First-principles data

single V adatom on the Cu(110) surface; r²SCAN+rVV10; shortest adatom–Cu bond length at the saddle point of the hop with the lowest activation energy 2.38 Å; saddle-point height over the outermost atom of the clean surface, lowest-energy hopping path 1.27 Å; atoms-in-molecules (AIM) charge at the saddle point of the minimum-barrier hop 0.79 e; adatom spin moment magnitude (Hirshfeld) at the lowest-barrier hopping saddle point 3.03 μ_B
Cu2O [Pn-3m], Pb on Cu's site; DFT (r2SCAN) (remark: the spin is unsure; this charge state isn't settled); on-site magnetic moment of Pb in the 0 charge state, integrated over the PAW sphere 0.13 μ_B
cubic BN, native nitrogen interstitial, net spin 2 μB at charge +1 and 1 μB at charge 0; DD-r²SCAN; trap level Et − Ev (0/+) 2.30 eV; trap depth Ec − Et (0/+) 4.38 eV
SiMe3Cl adsorbed on AlN(10-10), with one F on each top Al and one H on each top N, coverage 1.08 per nm², intact; r²SCAN+rVV10; slab deformation energy 0.03 eV; distortion energy of the adsorbate, E_dist,ads 0.02 eV; interaction energy of the deformed adsorbate and surface -0.65 eV; nonlocal dispersion contribution to the adsorption energy -0.33 eV
a-In-Zn-O (cation ratio In:Zn = 5:1), In atom (bonded to 5 O; 3.83 Å from the defect) at an O vacancy holding one H (charge +1; as H on metal; the missing O was bonded to 4 In; nearest metals In at 2.0 Å, In at 2.3 Å, In at 2.5 Å, In at 2.9 Å and Zn at 3.4 Å); HSE06 on r²SCAN geometries (remark: such values missed their lab check, which had only other elements; a learned potential made the glass); QCC C_Q for In-115 -294 MHz
InP [F-43m], Mn on In's site at the P core of the 30° Shockley partial, Burgers vector 1/6⟨112⟩, line along ⟨110⟩, glide plane (111), core structure: glide set, with its core atoms paired along the line, one defect per 16.7 Å of line; DFT (r2SCAN); dNN(Mn), bulk, q = -1 2.46 Å; Löwdin atomic charge on Mn in the bulk (q = -1) 1.09 e; local magnetic moment of Mn in the bulk host, charge state -1 (Hirshfeld partitioning) 4.35 μ_B
amorphous InGaZnO_x (In/Ga/Zn molar ratio 3/2/1), O atom (bonded to 3 In and 1 Ga at 1.91 to 2.23 Å), defect-free, quenched sample 4; LAK on r²SCAN geometries (remark: such values missed their lab check; a learned potential made the glass; the sign means little, as η is near 1); oxygen-17 quadrupolar coupling C_Q 1.82 MHz
reaction SiH3Cl* → SiH3* + Cl* on Si-terminated IrSi(011) (axes b < a < c) precovered with 4.4 PF3 per nm², 1.57 nm² cell; harmonic transition-state theory on r²SCAN+rVV10//rev-vdW-DF2 (remark: the same calculation in rev-vdW-DF2 missed its lab check on clean surfaces' barriers; an adsorbed state may be short-lived; only an estimate, as no saddle converged); log10(k_rev/s⁻¹) at 300 °C, per site at unit coverages 2.1
adsorbed CH₃OH on chd-precovered (1.9 nm⁻²) Ru(0001), 1.59 nm² cell, chd: 1,3-cyclohexadiene; r²SCAN+rVV10//rev-vdW-DF2 (remark: the same calculation in rev-vdW-DF2 missed its lab check on clean surfaces); adsorption energy, with more negative values meaning stronger binding -0.71 eV
GaN(10-10), with one F on each top Ga and one H on each top N, O atom (in Cl2MoO2; bonded to Mo, and to Ga of the surface) of reacted MoO2Cl2 (turned into Cl2FMoO2 (with F from the slab, on F and Ga)), coverage 1.01 per nm²; r²SCAN+rVV10 (remark: other products may be lower); O–Mo bond length 1.83 Å; r(O_ads–Ga_surf) 1.83 Å; vertical offset Δz from the highest non-H atom of the pre-adsorption surface 0.1 Å
shorted thin-film capacitor of wurtzite-structured Al₀.₈₆Sc₀.₁₄N(0001) with N-terminated VN(111) as top and bottom electrodes, 8 cation planes thick, ordered alloy with zigzag chains of the rarer cation, rock-salt VN strained to fit the film, abrupt single-domain model; r²SCAN+rVV10 (remark: the same calculation in HSE06 missed its lab check; an electrode reconstructed); conduction-band offset from the electrode Fermi level (P away from the interface) 2.75 eV; Schottky barrier for electrons ΦBn (P toward the contact) 2.93 eV; depth of the valence-band maximum below the electrode Fermi level (P away from the interface) 1.15 eV; p-type Schottky barrier with polarisation pointing towards the interface 0.98 eV
the gas-phase ligand exchange Cu(iPr-amd) + SiCl4 → CuCl + SiCl3N(C(CH3)(NCH(CH3)2))(CH(CH3)2), iPr-amd: N,N'-diisopropylacetamidinate; ωB97X-D3(BJ); reaction entropy ΔSr (298 K, 1 bar) -19.2 J/(mol K); reaction zero-point energy change ΔE_ZPE 6.5 kJ/mol
V_N–2H complex near the Si₃N₄/Si(001) interface, 2.1 Å into the amorphous Si3N4 from interface 1; HISS (remark: one site in one model; the defect moves or rebonds away from this site; includes a wider rearrangement of the stack; not checked against measurements); Eb relative to 2 isolated H atoms (Eb > 0 if bound), EF at midgap of Si 5.46 eV; energy to remove 2 H atoms to the free-atom limit, Fermi level at the bottom of the Si conduction band 6.87 eV
amorphous SiO₂ film surface carrying 4.1 fluorine atoms per nm², etch step (*O)SiF3 + Cl(g) → *O• + SiClF3(g) (Cl• breaking the last Si-O back bond, from the Si side; once the site has reacted with 1 HF), at a site where one Si atom starts bonded to F at 1.56, F at 1.56, F at 1.57, O at 1.60 Å, 1.45 nm² cell; r²SCAN+rVV10 (remark: one patch of a glass that a learned potential made; one site of one small amorphous model; the surface is metastable, as it has a lower form; without the halogen atom's spin-orbit coupling); zero-point correction to the apparent activation barrier, measured from the separated reactants -0.01 eV; zero-point energy correction to the pre-reaction adsorption energy 0.01 eV; zero-point vibrational energy correction to the overall reaction energy, separated reactants to separated products -0.04 eV
the product complex of the gas-phase silylation Ta((CH3)3CN)(N(CH3)2)3 + SiHCl3 → Ta((CH3)3CN)(N(CH3)2)2(SiCl3) + HN(CH3)2, singlet; r²SCAN-D4//ωB97X-D3(BJ) (remark: not checked against measurements); ΔH_298 with respect to the isolated reactants -35.8 kJ/mol
β-Si3N4 [P63/m], B on Si's site next to Si on N's site, on the N site with 3 Si neighbours at a mean 1.73 Å, net spin 1 μB at charge -1 and 0 μB at charge -2, in a metastable form at charge -2; DFT (r2SCAN) (remark: one charge is never the lowest (negative U); the same atoms are lower as another defect; this method missed its lab check); trap level Et − Ev (2-/-) 4.39 eV; trap depth Ec − Et (2-/-) 0.60 eV